Computed values

monoclinic HfO2 (space group P21/c), La on Hf's site next to interstitial Cu, charge +1, spin 1/2, about C1 symmetry, nucleus: Cu with 4 O at 1.91 to 1.92 Å and 2 Hf at 2.56 Å, part of the defect and with the most spin | r2SCAN on HSE06 geometries (remark: transition-metal guests' couplings missed their lab check; the orbital term is left out, and may be large) | ⁶³Cu anisotropic hyperfine constant b (A∥ = a + 2b): -223 MHz